{"compound": "rock-salt OSr", "system": "-1.6% isotropic strain within the (001) plane", "method": "PET-OMat-S (machine-learned potential)", "ΔE vs. the undeformed cell [meV per atom]": 5.406, "mean in-plane stress σ∥ (positive = tensile) [GPa]": -3.197}
{"compound": "InO4Ta", "space_group": "Cmmm", "system": "+2% strain applied along the [100] axis", "method": "PET-OMat-S (machine-learned potential)", "ΔE vs. the undeformed cell [meV per atom]": 6.062, "tension-positive uniaxial stress [GPa]": 7.536}
{"compound": "BaCO3", "space_group": "R3m", "system": "+1% isotropic strain within the (0001) plane", "method": "r2SCAN+rVV10", "remark": "doubtful: it relaxed to a cell whose proportions differ from the given one's by over 8%", "ΔE vs. the undeformed cell [meV per atom]": 0.864, "mean in-plane stress σ∥ (positive = tensile) [GPa]": 0.941}
{"compound": "cinnabar-type HgTe", "system": "+1.2% [11-20]/[0001] shear strain", "method": "PBEsol+D3(BJ)", "ΔE vs. the undeformed cell [meV per atom]": 0.313, "σ_shear [GPa]": 0.302}
{"compound": "zinc-blende ZnS", "space_group": "F-43m", "system": "-0.8% biaxial strain in the (110) plane", "method": "DFT (PBEsol)", "ΔE vs. the undeformed cell [meV per atom]": 1.127, "mean in-plane stress σ∥ (positive = tensile) [GPa]": -1.181}
{"compound": "brownmillerite Sr2In2O5", "space_group": "Ima2", "system": "+1.6% uniaxial strain along [100]", "method": "PET-MAD-S 1.6 (machine-learned potential)", "ΔE vs. the undeformed cell [meV per atom]": 1.262, "tension-positive uniaxial stress [GPa]": 1.628}
{"compound": "antifluorite Ca2Si", "system": "+3% strain applied along the [001] axis", "method": "PET-MAD-S 1.6 (machine-learned potential)", "ΔE vs. the undeformed cell [meV per atom]": 7.333, "tension-positive uniaxial stress [GPa]": 2.560}
{"compound": "Al4As4BSb", "space_group": "I-4m2", "system": "+3% [100]/[001] shear strain", "method": "PET-OMAD-S+D3(BJ) (machine-learned potential)", "ΔE vs. the undeformed cell [meV per atom]": 2.732, "σ_shear [GPa]": 1.368}